Calculated properties

LaLu₅Sc₂O₁₂ (Cm, No. 8) by DFT-r2SCAN → E_form -3.80 eV/atom
Na₂Bi₂Se₃S (Imm2, No. 44) by DFT (LDA) → E_form -0.72 eV/atom
IrRh₂Al₃ (P-3m1, No. 164) by DFT-PBE → E_form -1.04 eV/atom
TiTaW₂ (P-3m1, No. 164) by SevenNet-0 (machine-learned potential) → E_form -0.23 eV/atom